Fe2CoNi2Pt in P4/mmm
functional: DFT (r2SCAN)
ΔH_f: -0.10 eV atom⁻¹

GaSe in P21/c
functional: vdW-DF-cx
crystallographic density D_x: 5.49 g cm⁻³
energy above the convex hull of competing phases: 86 meV per atom
lab value: GaSe (hexagonal, layered): density = 5.03 g/cm³

CO in Pnma
functional: r2SCAN+rVV10
net magnetic moment μ: 0.00 μ_B/atom

Cr2RuSb6 in Pbca
functional: r2SCAN+rVV10
ΔH_f: 0.00 eV atom⁻¹

Mg2P2O6·10H2O in Cm
functional: r2SCAN+rVV10
crystallographic density D_x: 1.99 g cm⁻³
energy above the convex hull of competing phases: 58 meV per atom
atomization energy per atom: 4.03 eV atom⁻¹

SrZrO3 in R-3
functional: DFT (r2SCAN)
r2SCAN-calculated ε_inf: 3.75

Ti3Mn4Al in Im-3m
functional: DFT (r2SCAN)
net magnetic moment μ: 0.62 μ_B/atom

V5Pd2Au4 in I4/mmm, double counting: fixed, bands: pbesol, kelvin: 600
functional: PBEsol+DMFT at 600 K with a fixed double counting
share of the density of states projected onto magnetic ions at the poorer gap edge in dynamical mean-field theory (0 if there is no gap or a wide band sets it): 0.00 %